Computed values

When the gas-phase reaction GeMe3(OiPr) → GeMe3(OH) + propene is calculated with transition-state theory on r2SCAN-D4//PBE0-D3(BJ) (remark: not checked against measurements), the log10 of the HPL rate constant k∞ in s⁻¹ at 200 °C is -13.0, the log10 of the HPL rate constant k∞ in s⁻¹ at 300 °C is -8.3 and the log10 of the HPL rate constant k∞ in s⁻¹ at 400 °C is -5.0.